Compound & System & Functional & Average two-dimensional elastic modulus E$_{2D}$ [N/m] \\
\hline
Hf1 Se1 Te1 & freestanding sheet & DFT-PBE & 54.59 \\
In1 Se1 & freestanding sheet & DFT (r2SCAN) & 53.10 \\
S1 Se1 Zr1 & freestanding sheet & DFT (LDA) & 72.34 \\
Cd1 I2 & freestanding sheet & DFT (r2SCAN) & 24.63 \\
ordered PbS$_{0.5}$Se$_{0.5}$ & freestanding sheet & PET-MAD-S 1.6 (machine-learned potential) & 31.50 \\
ordered In$_{0.5}$Ga$_{0.5}$S & freestanding sheet & DFT-PBEsol & 67.56 \\
Bi2 Se4 Sr1 & freestanding sheet & DFT-PBEsol & 77.01 \\
Hf1 Se2 & freestanding sheet & SevenNet-0 (machine-learned potential) & 48.12 \\
Ag1 Br1 & freestanding sheet & DFT-PBEsol & 9.76 \\
TlGaSe2 & sheet & DFT-PBEsol & 53.06 \\
ordered GaSe$_{0.5}$S$_{0.5}$ & freestanding sheet & WC & 75.94 \\
V2Se3Te & sheet & PET-OMat-S (machine-learned potential) & 59.93 \\
Bi2 Pb1 Te4 & freestanding sheet & PET-MAD-S 1.6 (machine-learned potential) & 52.78 \\
Br2 Pb1 & freestanding sheet & PET-OMAD-S (machine-learned potential) & 12.52 \\
Bi1 S3 Sb1 & freestanding sheet & DFT (LDA) & 76.09 \\
Ga1 Te1 & freestanding sheet & DFT-PBE & 54.25 \\
Bi1 Sb1 Sn1 Te4 & freestanding sheet & DFT-PBE & 73.18 \\
BSb & sheet & DFT-PBEsol & 90.26 \\
C1 Pb1 S1 Si1 & freestanding sheet & PET-OMat-S (machine-learned potential) & 53.02 \\
Se2 Zr1 & freestanding sheet & DFT-PBEsol & 64.36 \\
Se2 V1 & freestanding sheet & CHGNet 0.3.0 (machine-learned potential) & 21.47 \\
As1 Cl1 Lu1 Tl1 & freestanding sheet & DFT-PBEsol & 51.90 \\
Nb1 Re1 S4 & freestanding sheet & PET-OMat-S (machine-learned potential) & 112.6 \\
Mo1 S2 & freestanding sheet & revPBE & 120.5 \\